Simulation summary

compound & space group & case & method & remark & result \\
\hline
Ru(0001) with one hcp-bound O atom per four top-layer Ru atoms (2×2 periodicity) & - & C atom (bonded to 2 H, C and Ru, and to Ru of the surface) of intact adsorbed (2,4-dimethylpentadienyl)(ethylcyclopentadienyl)ruthenium, areal coverage of 0.99 per square nanometer & PBEsol ΔSCF on r²SCAN+rVV10 geometries & not checked against measurements & core-level C 1s binding-energy shift (relative to C bonded to 2 H, C and Ru in gaseous Ru(EtCp)(dmpd), after adding the adsorbate-free surface's work function) 0.26 eV \\
(101) face of alpha-cristobalite SiO$_2$ carrying 4.9 hydroxyls per square nanometre as single silanols & - & C atom (in C7H12HfNO; bonded to H, 2 C and Hf; one of 5 alike) of the adsorbed product of the step O-Hf(C5H5)(NMe2)2* + H2O → O-Hf(C5H5)(NMe2)(OH)* + HNMe2 (earlier: HfCp(NMe2)3 binds at O-H and loses NMe2 as HNMe2), areal coverage of 0.61 per square nanometer & r²SCAN ΔSCF on r²SCAN+rVV10 geometries & not checked against measurements; the product may have lower forms & C 1s core-level shift with respect to C bound to H, 2 C and Hf in gas-phase CpHf(NMe2)3 0.38 eV; initial-state part of the C 1s shift (relative to C bonded to H, 2 C and Hf in gaseous HfCp(NMe2)3) 0.86 eV; final-state (screening) part of the C 1s shift (relative to C bonded to H, 2 C and Hf in gaseous HfCp(NMe2)3) -0.48 eV \\
H–Si(110) (one Si–H bond per top-layer atom) & - & C atom (in C5H9O2; bonded to H and 2 C) of reacted acetylacetone (enol) (turned into C5H9O2 (with H from the slab, on Si)), areal coverage of 0.80 per square nanometer & r²SCAN ΔSCF on r²SCAN+rVV10 geometries & not checked against measurements; other products may be lower & chemical shift ΔE$_b$ of the C 1s photoelectron line, taking C attached to H and 2 other C in gaseous acetylacetone as zero -1.45 eV; initial-state part of the C 1s shift (relative to C bonded to H and 2 C in gaseous Hacac) 0.01 eV; final-state (screening) part of the C 1s shift (relative to C bonded to H and 2 C in gaseous Hacac) -1.46 eV \\
bare Mo(110) & - & C atom (in C8H10O2Ru; bonded to 3 C and Ru; one of 2 alike) of reacted tricarbonyl(2,3-dimethylbutadiene)ruthenium (split into C8H10O2Ru (on Mo) and CO (on Mo)), coverage 0.89 per nm² & r²SCAN ΔSCF on r²SCAN+rVV10 geometries & not checked against measurements; other products may be lower; a charge-transfer final state, so the main line may lie higher & core-level C 1s binding-energy shift (relative to C bonded to 3 C and Ru in gaseous Ru(dmbd)(CO)3, after adding the adsorbate-free surface's work function) -1.65 eV; final-state (screening) part of the C 1s shift (relative to C bonded to 3 C and Ru in gaseous Ru(dmbd)(CO)3, after adding the adsorbate-free surface's work function) -2.04 eV \\
amorphous Al2O3 with 7.2 F per nm² & - & C atom (bonded to H and 2 O) of intact adsorbed HCOOH, coverage 0.90 per nm² & r²SCAN ΔSCF on r²SCAN+rVV10 geometries & not checked against measurements; one small patch, and a learned potential made the glass; the surface is metastable, as it has a lower form; less sure, as electrons probably drifted into a level that the hole pulls down & C 1s core-level binding energy shift ΔE$_B$ referenced to C coordinated by H and 2 O in the free HCOOH molecule 1.01 eV; final-state (screening) part of the C 1s shift (relative to C bonded to H and 2 O in gaseous HCOOH) -1.54 eV \\
(2×2) phase of fcc-site O on Ir(111) at 1/4 ML coverage & - & C atom (in C2H5Ga; bonded to 2 H, C and Ga) of reacted GaEt3 (split into C2H5Ga (on Ir and O), C2H5 (on O) and C2H5 (on Ir)), areal coverage of 0.98 per square nanometer & PBEsol ΔSCF on r²SCAN+rVV10 geometries & not checked against measurements; other products may be lower & core-level C 1s binding-energy shift (relative to C bonded to 2 H, C and Ga in gaseous GaEt3, after adding the adsorbate-free surface's work function) -0.24 eV \\
a-InGaZnO$_4$ functionalized with OH at 6.9 groups/nm² & - & C atom (in C8H25N4Zr; bonded to 3 H and N; one of 8 alike) of reacted Zr(NMe2)4 (turned into C8H25N4Zr (with H from the slab, on Ga and O)), areal coverage of 0.86 per square nanometer & HSE06 ΔSCF on r²SCAN+rVV10 geometries & not checked against measurements; one small patch, and a learned potential made the glass; the surface is metastable, as it has a lower form; other products may be lower & C 1s core-level shift relative to C bonded to 3 H and N in gas-phase Zr(NMe2)4 -0.54 eV \\
hydroxylated monoclinic HfO$_2$($\bar{1}$11) surface (2.3 terminal OH/nm², 2.3 bridging OH/nm²) & - & C atom (bonded to H and 2 C; one of 3 alike) of intact adsorbed MgCp2, areal coverage of 0.76 per square nanometer & r²SCAN ΔSCF on r²SCAN+rVV10 geometries & not checked against measurements; partly dissociated, with a bond stretched by over 18% & C 1s XPS chemical shift vs. C bonded to H, 2 C and Mg in gaseous Cp2Mg -1.72 eV; initial-state part of the C 1s shift (relative to C bonded to H, 2 C and Mg in gaseous MgCp2) -0.38 eV; final-state (screening) part of the C 1s shift (relative to C bonded to H, 2 C and Mg in gaseous MgCp2) -1.34 eV \\
β-Si3N4(0001) with 6.0 NH2 and 6.0 NH per nm² & - & C atom (in C4H14N3Ti; bonded to 3 H and N; one of 4 alike) of the adsorbed product of the step N-Ti(NMe2)3* + NH3 → N-Ti(NH2)(NMe2)2* + HNMe2 (earlier: Ti(NMe2)4 binds at N-H and loses NMe2 as HNMe2), coverage 0.67 per nm² & r²SCAN ΔSCF on r²SCAN+rVV10 geometries & not checked against measurements; the product may have lower forms & C 1s core-level shift with respect to C bound to 3 H and N in gaseous Ti(NMe2)4 -1.05 eV; initial-state part of the C 1s shift (relative to C bonded to 3 H and N in gaseous Ti(NMe2)4) -0.12 eV; final-state (screening) part of the C 1s shift (relative to C bonded to 3 H and N in gaseous Ti(NMe2)4) -0.93 eV \\
pristine W(110) & - & C atom (bonded to 3 H and N; one of 8 alike) of intact adsorbed Hf(NMe2)4, areal coverage of 0.88 per square nanometer & PBEsol ΔSCF on r²SCAN+rVV10 geometries & not checked against measurements; at best metastable, as a reacted form is lower; the hole is probably overscreened in this small cell; a charge-transfer final state, so the main line may lie higher & binding-energy shift ΔE$_B$ of the C 1s level from that of C bound to 3 H and N in gaseous Hf[N(CH3)2]4 after addition of the adsorbate-free surface's work function φ 0.34 eV \\
pristine Cu(111) & - & C atom (bonded to 2 H and 2 C) of intact adsorbed CpH, areal coverage of 1.14 per square nanometer & RPBE ΔSCF on r²SCAN+rVV10 geometries & not checked against measurements & core-level C 1s binding-energy shift (relative to C bonded to 2 H and 2 C in gaseous CpH, after adding the adsorbate-free surface's work function) -1.33 eV \\
C & Fd$\bar{3}$m & substitutional O, charge -2, atom: C with 3 C at 1.45 to 1.46 Å, 2.1 Å from the defect & HSE06 ΔSCF on r²SCAN geometries & such values missed their lab check & C 1s core-level shift (CLS) referenced to the ideal bulk crystal -5.94 eV \\